Task: estimate the LDA result for a neutral vacant Al site (6-fold site) in theta-alumina (30-atom cell, Al-rich).
Answer: formation energy 13.4 eV